Computed values

| formula | symmetry | case | method | remark | result | experiment |
|---|---|---|---|---|---|---|
| InAl3P2As2 | Cm, no. 8 | O atom occupying a P lattice site (OP) (next to 3 Al and 1 In), 1 in 8 | LDA | doubtful: the moment doesn't fit the electron count, so bands are partly filled on this k-mesh | calculated widest DOS gap near the Fermi level EF 0.476 eV; calculated gap between the highest occupied and lowest unoccupied levels 0.000 eV | - |
| post-titanite CaGe2O5 | - | C atom occupying an O lattice site (CO) (site 3 of 4), 1 in 20 | HSE06 | - | calculated widest DOS gap near the Fermi level EF 2.010 eV; calculated gap between the highest occupied and lowest unoccupied levels 2.010 eV | - |
| RbCrCl3 | C2/c | neutral Cl vacancy (site 3 of 3), 40-atom cell | RS-DDH | not the ground state; doubtful | calculated widest DOS gap near the Fermi level EF 1.659 eV | - |
| Rb2NaIrCl6 | I4/m, no. 87 | - | RS-DDH | - | calculated widest DOS gap near the Fermi level EF 4.517 eV; calculated gap between the highest occupied and lowest unoccupied levels 4.517 eV | - |
| Ba4SrAu2O8 | I4/mmm, no. 139 | neutral H interstitial defect (H(i)), 60-atom cell | r²SCAN | - | calculated widest DOS gap near the Fermi level EF 1.841 eV; calculated gap between the highest occupied and lowest unoccupied levels 0.000 eV | - |
| CdPo | F-43m, no. 216 | neutral Cd antisite on the Po site (CdPo), 32-atom cell | r2SCAN+rVV10 | doubtful: the moment doesn't fit the electron count, so bands are partly filled on this k-mesh | calculated widest DOS gap near the Fermi level EF 0.504 eV; calculated gap between the highest occupied and lowest unoccupied levels 0.000 eV | - |
| CaZn2O3 | P3m1, no. 156 | Fe atom occupying a Zn lattice site (FeZn) (site 2 of 2), 1 in 8 | HSE06 | doubtful: the moment doesn't fit the electron count, so bands are partly filled on this k-mesh | calculated widest DOS gap near the Fermi level EF 2.437 eV; calculated gap between the highest occupied and lowest unoccupied levels 0.000 eV; net spin magnetic moment per cell 4.254 μ_B; largest atomic spin magnetic moment 3.763 μ_B | - |
| Li2TeI6 | - | Sb atom occupying a Te lattice site (SbTe) in a sheet, 1 in 7 | HISS | - | calculated widest DOS gap near the Fermi level EF 1.974 eV; calculated gap between the highest occupied and lowest unoccupied levels 0.698 eV; net spin magnetic moment per cell 1 μ_B; largest atomic spin magnetic moment 0.109 μ_B | - |
| S | P3_2, no. 145 | substitutional Co impurity (CoS) (site 2 of 2), 1 in 27 | ωB97X | - | calculated widest DOS gap near the Fermi level EF 6.675 eV; calculated gap between the highest occupied and lowest unoccupied levels 6.675 eV; net spin magnetic moment per cell 3 μ_B; largest atomic spin magnetic moment 2.449 μ_B | undoped S (native sulfur, Fddd): band gap 2.6 eV (approximate) |
| MgCd3Zn2O6 | Pm, no. 6 | - | HSE06 | - | calculated widest DOS gap near the Fermi level EF 1.664 eV; calculated gap between the highest occupied and lowest unoccupied levels 1.664 eV | - |
| Al7PSb6 | I-4m2, no. 119 | neutral Al vacancy (VAl) (site 1 of 4), 28-atom cell | PBEsol | - | calculated widest DOS gap near the Fermi level EF 0.355 eV; calculated gap between the highest occupied and lowest unoccupied levels 0.000 eV | - |
| CsMgBr3 | P6_3/mmc, no. 194 | neutral native Br interstitial (Br(i)), 30-atom cell | PBE0 | - | calculated widest DOS gap near the Fermi level EF 2.698 eV; calculated gap between the highest occupied and lowest unoccupied levels 2.502 eV; net spin magnetic moment per cell 1 μ_B; largest atomic spin magnetic moment 0.344 μ_B | - |